First-principles data

At the PBEsol level, a (110)-oriented surface of half-Heusler ZrRuSb (6.6 Å film) shows a workfunction of 3.95 eV.

At the r²SCAN level, a (10-10)-oriented surface of As2 Cr3 Fe3 Ge1 (No. 189) (15.3 Å film) (remark: doubtful) shows a workfunction of 4.17 eV.